P-3m1 La2O2Se(0001) on Fm-3m GeTe(111) / r2SCAN+rVV10 / work of separation: 0.75 J/m² / shortest distance across: 1.93 Å / interface dipole: -1.69 eV